DFT results

H–Si(110) (one Si–H bond per surface Si), gain peak (mostly the umbrella of CH3 bonded to Si) in the infrared difference spectrum (after less before, reacting groups only, field normal to the surface, 20 cm-1 line width) of the step Si-H* + SiMe3(NMe2) → Si-SiMe3* + HNMe2, cell area 1.3 nm²; r2SCAN+rVV10 (remark: the product may have lower forms); harmonic wavenumber 1266 cm^-1
a free-standing (101) film of 4 cation layers cut from polar orthorhombic (Pca21) HfO2, polar axis c, bare; LDA on r2SCAN+rVV10 geometries (remark: not checked against measurements; includes the effect of the field from its faces' net charge); surface excess energy per unit area relative to the parent crystal, averaged over both sides 2.019 J m-2; energy above the bulk monoclinic (P21/c) polymorph 1195.3 meV per cation
CoSi2 in Fm-3m, Au migration by the vacancy mechanism, on Si's site, paired with a vacancy of Si; r²SCAN (remark: not checked against measurements; the host rearranges differently round the pair and the lone vacancy); binding energy of the solute–vacancy pair (positive values mean binding) 1.00 eV
gaseous SbH2Me, name: dihydrido(methyl)antimony; CCSD(T)//ωB97X-D3(BJ) (remark: not checked against measurements); ionization energy without geometry relaxation 9.19 eV; IE_ad 8.67 eV
aluminum antimonide in F-43m, cubic, Al-site Zn (Zn_{Al}), N_defect = 1e20 cm^-3, charge state -1, free-carrier scattering omitted; r2SCAN + T-matrix and Boltzmann transport (remark: this method missed its lab check on dopants that give free carriers; the defect's scattering is probably a little low); lattice thermal conductivity κ_L at 300 K including only the force-constant perturbation of the defect 52.5 W/mK
reaction Al(hfac)(CH3)2* → Al(hfac)(CH3)* + CH3* on Cu(111), hfac: hexafluoroacetylacetonate; rev-vdW-DF2 (remark: this method puts whole depositions too far uphill); energy of reaction with all species adsorbed separately -0.15 eV
a-In-Ga-O (cation ratio In:Ga = 1:5), O atom (neighbours Ga at 2.00 Å (which has 3 O), Ga at 2.04 Å (5 O), Ga at 2.05 Å (4 O), In at 2.21 Å (5 O); 2.58 Å from the defect) at an O vacancy holding one H (charge +1; as H on metal; the missing O was bonded to 3 Ga; nearest metals Ga at 2.0 Å, Ga at 2.2 Å, Ga at 2.7 Å, Ga at 3.0 Å and Ga at 3.3 Å); r2SCAN ΔSCF (remark: not checked against measurements; a learned potential made the glass; includes a lasting rearrangement of the glass; without the cell's charged background, about 0.2 eV higher per unit of positive charge); O 1s core-level binding energy shift relative to the O average in the defect-free film 0.51 eV
S at the Σ5 (210)[001] symmetric tilt grain boundary in fcc Ir, one solute atom per 0.83 nm²; r²SCAN (remark: only its sign was checked against measurements; the fracture surfaces are metastable); solute-induced change in the work of separation per solute atom in the Rice-Wang model, solute staying where cleavage leaves it (negative = embrittling) -2.70 eV; ΔW_sep (solute at its as-cleaved surface site) -0.52 J m-2
OH adsorbed on a free monolayer of WSe2, coverage 0.66 per nm², intact; RPBE-D3//r2SCAN+rVV10 (remark: not checked against measurements); E_ad (negative values indicate attraction to the surface) -0.61 eV
zirconium dioxide in P42/nmc, tetragonal, interstitial Ru atom (Ru_{i}); G₀W₀@r2SCAN + r2SCAN relaxation energies (remark: a lower state may be missing; less sure for a partly filled d or f shell; an unsure finite-size correction; the host's gap may be too narrow; not converged with the cell's size; not checked against measurements); (4+/3+) thermodynamic transition level above the valence band edge 1.79 eV
gaseous MoCpCl(CO)⁺, doublet, cation of: carbonylchloro(cyclopentadienyl)molybdenum; ωB97X-D3(BJ) (remark: a ground state's spin is unsure); q_Hirshfeld(Mo) 0.58 e; Hirshfeld (stockholder) charge of coordinated cyclopentadienyl 0.36 e; q_Hirshfeld(Cl) -0.07 e; total Hirshfeld charge of the carbon monoxide ligand 0.12 e; Hirshfeld atomic spin population of molybdenum 0.91; Hirshfeld spin population of the cyclopentadienyl (Cp) group 0.07
gaseous Hf(NMe2)2(OMe), name: bis(dimethylamido)(methoxo)hafnium; B2GP-PLYP-D3(BJ)//ωB97X-D3(BJ) (remark: not checked against measurements); ionization energy without geometry relaxation 5.62 eV; IE_ad 5.39 eV; E(neutral) − E(anion) with both at the neutral equilibrium geometry 0.20 eV; EA (adiabatic) 0.24 eV; vertical electron detachment energy of the anion 0.39 eV